Calculated properties

Within rev-vdW-DF2, AlH(CH₃)₂Cl* → Al(CH₃)₂Cl* + H* on η2-CuAl(001) (Al/Cu-terminated, axis convention b < c < a) is found to have a Al-H distance in the transition state (breaking bond) of 2.87 Å, a magnitude of the transition state's imaginary frequency (rigid slab) of 40 cm-1, a net Bader charge on the adsorbate in the transition state of -0.95 e and a zero-point correction to the forward barrier of -0.03 eV.